Computed values

1. amorphous InGaZnO<sub>4</sub> cooled from the melt at 3 K/ps, O atom (bonded to 2 In and 2 Zn; 3.82 Å from the defect) at interstitial H (charge +1; as a hydroxyl; nearest metals Zn at 2.3 Å, Ga at 2.4 Å, Zn at 2.4 Å, In at 2.6 Å and Zn at 2.7 Å): DFT-r2SCAN (remark: not checked against measurements; a learned potential made the glass; without the cell's charged background, about 0.2 eV higher per unit of positive charge; with the core hole its sign may differ) initial-state O 1s binding-energy shift (relative to its element's mean in the defect-free film) -0.36 eV, initial-state O 1s binding-energy shift (relative to the same atom without the defect) 0.04 eV
2. amorphous Ga<sub>2</sub>O<sub>3</sub>, O atom (bonded to 3 Ga; 2.85 Å from the defect) at an O vacancy holding two H (charge 0; as two H on metals; the missing O was bonded to 3 Ga; nearest metals Ga at 1.6 Å, Ga at 1.8 Å, Ga at 2.7 Å, Ga at 2.8 Å and Ga at 3.4 Å): DFT-r2SCAN (remark: not checked against measurements; a learned potential made the glass; with the core hole its sign may differ) initial-state O 1s binding-energy shift (relative to its element's mean in the defect-free film) 0.00 eV, initial-state O 1s binding-energy shift (relative to the same atom without the defect) 0.17 eV
3. amorphous indium gallium zinc oxide with an atomic ratio of In:Ga:Zn = 4:1:1, O atom (bonded to 3 In and 1 Ga; to 2 In and 1 Ga without the defect; 3.10 Å from the defect) at an O vacancy holding one H (charge +1; as H on metal; the missing O was bonded to 4 In; nearest metals In at 2.0 Å, In at 2.1 Å, In at 2.2 Å, In at 2.8 Å and In at 3.7 Å): DFT-r2SCAN (remark: not checked against measurements; a learned potential made the glass; without the cell's charged background, about 0.2 eV higher per unit of positive charge; with the core hole its sign may differ) initial-state O 1s binding-energy shift (relative to its element's mean in the defect-free film) 0.21 eV, initial-state O 1s binding-energy shift (relative to the same atom without the defect) 0.05 eV
4. amorphous indium gallium zinc oxide with an atomic ratio of In:Ga:Zn = 2:1:1, O atom (bonded to 4 In; 3.17 Å from the defect) at interstitial H (charge +1; as a hydroxyl; nearest metals Zn at 2.4 Å, Ga at 2.5 Å, In at 2.6 Å, In at 2.7 Å and In at 2.7 Å): DFT-r2SCAN (remark: not checked against measurements; a learned potential made the glass; without the cell's charged background, about 0.2 eV higher per unit of positive charge; with the core hole its sign may differ) initial-state O 1s binding-energy shift (relative to its element's mean in the defect-free film) 0.17 eV, initial-state O 1s binding-energy shift (relative to the same atom without the defect) 0.03 eV
5. amorphous indium gallium zinc oxide with an atomic ratio of In:Ga:Zn = 3:1:1, O atom (bonded to 1 In and 2 Ga; to 2 In and 2 Ga without the defect; 2.66 Å from the defect) at an O vacancy (charge 0; the missing O was bonded to 3 In and 1 Ga; nearest metals In at 2.1 Å, In at 2.1 Å, Ga at 2.2 Å, In at 2.4 Å and In at 2.6 Å): DFT-r2SCAN (remark: not checked against measurements; a learned potential made the glass; it may ionize in a larger cell; with the core hole its sign may differ) initial-state O 1s binding-energy shift (relative to its element's mean in the defect-free film) 0.61 eV, initial-state O 1s binding-energy shift (relative to the same atom without the defect) 0.50 eV
6. amorphous indium gallium zinc oxide with an atomic ratio of In:Ga:Zn = 4:2:3, O atom (bonded to 2 In and 2 Zn; 3.08 Å from the defect) at an O vacancy holding one H (charge -1; as H on metal; the missing O was bonded to 3 In and 1 Zn; nearest metals In at 1.9 Å, In at 2.2 Å, In at 2.2 Å, In at 2.4 Å and Zn at 2.9 Å): DFT-r2SCAN (remark: not checked against measurements; a learned potential made the glass; it may ionize in a larger cell; metals trap two of the electrons, and in HSE06 such forms are almost never as stable as charge +1; without the cell's charged background, about 0.2 eV higher per unit of positive charge; with the core hole its sign may differ) initial-state O 1s binding-energy shift (relative to its element's mean in the defect-free film) 0.69 eV, initial-state O 1s binding-energy shift (relative to the same atom without the defect) 0.33 eV
7. amorphous indium gallium zinc oxide with an atomic ratio of In:Ga:Zn = 3:1:2, O atom (bonded to 1 In, 1 Ga and 1 Zn; 3.32 Å from the defect) at an O vacancy holding one H (charge +1; as H on metal; the missing O was bonded to 3 In; nearest metals In at 2.0 Å, In at 2.3 Å, In at 2.5 Å, Zn at 3.6 Å and In at 3.7 Å): DFT-r2SCAN (remark: not checked against measurements; a learned potential made the glass; without the cell's charged background, about 0.2 eV higher per unit of positive charge; with the core hole its sign may differ) initial-state O 1s binding-energy shift (relative to its element's mean in the defect-free film) -0.23 eV, initial-state O 1s binding-energy shift (relative to the same atom without the defect) -0.15 eV
8. a-Ga-Zn-O (cation ratio Ga:Zn = 1:1), O atom (of a hydroxyl; neighbours Ga at 1.88 Å (which has 4 O), Zn at 2.07 Å (5 O), Zn at 2.27 Å (5 O); H at 1.001 Å; 1.0 Å from the defect) at interstitial H (charge +1; as a hydroxyl; nearest metals Ga at 2.2 Å, Zn at 2.4 Å, Zn at 2.5 Å, Zn at 2.6 Å and Ga at 2.7 Å): DFT-r2SCAN (remark: not checked against measurements; a learned potential made the glass; without the cell's charged background, about 0.2 eV higher per unit of positive charge; with the core hole its sign may differ) initial-state O 1s binding-energy shift (relative to its element's mean in the defect-free film) 1.33 eV, initial-state O 1s binding-energy shift (relative to the same atom without the defect) 1.67 eV